DFT-PBEsol run on FeCo2Ni9 (space group P4/mmm), at 8 GPa finished: volume = 10.1 Å^3/atom
PET-OMat-S (machine-learned potential) run on PtCoGeSi (space group Pmc21, orthorhombic), +5.4% shear deformation between [001] and [100] finished: strain energy = 12.14 meV atom⁻¹, shear stress = 5.077 GPa